First-principles data

Ti3CrC4 [P63/mmc], (10-10) surface
functional: r2SCAN
specific surface energy: 2.44 J/m²

rhombohedral cesium thallium bismuth oxide (Cs₁₁TlBi₄O₁₂) [R3], (112̄0) slab
functional: r2SCAN
specific surface energy: 0.23 J/m²

monoclinic barium palladium hydride (Ba₂PdH₄) [P2₁/c], (221) slab
functional: r2SCAN+rVV10
specific surface energy: 0.65 J/m²

monoclinic intermetallic LaCu₃(001) slab [P2₁/m]
functional: r2SCAN+rVV10
specific surface energy: 0.87 J/m²